Calculated properties

Crystal, Case, Functional, Remark, "log_10 r for barrier crossing from the gas phase (r in s⁻¹ per unoccupied site, p = 1 Torr, T = 100 °C)", "log_10 r for barrier crossing from the gas phase (r in s⁻¹ per unoccupied site, p = 1 Torr, T = 200 °C)", "log_10 r for barrier crossing from the gas phase (r in s⁻¹ per unoccupied site, p = 1 Torr, T = 300 °C)", "log_10 r for barrier crossing from the gas phase (r in s⁻¹ per unoccupied site, p = 1 Torr, T = 400 °C)", Base-10 logarithm of the forward reaction rate constant (s⁻¹) from the adsorbed complex at 100 °C, Base-10 logarithm of the forward reaction rate constant (s⁻¹) from the adsorbed complex at 200 °C
α-cristobalite SiO2(101) with 4.9 single silanols per nm², "reaction O-Zr(C5H5)(OH)2* + H2O → O-Zr(OH)3* + CpH (co-reactant's ligand exchange; following O-H* + ZrCp(NMe2)3 → O-Zr(C5H5)(NMe2)2* + HNMe2 and then O-Zr(C5H5)(NMe2)2* + H2O → O-Zr(C5H5)(NMe2)(OH)* + HNMe2 and then O-Zr(C5H5)(NMe2)(OH)* + H2O → O-Zr(C5H5)(OH)2* + HNMe2; the grafted Zr is bonded to one O of the surface), 1.63 nm² cell", transition-state theory on rev-vdW-DF2//r²SCAN+rVV10, r2SCAN+rVV10 missed its lab check on barriers; a higher saddle may lie on the way; a lower path may exist, -0.9, -0.3, 0.1, 0.5, 1.9, 4.3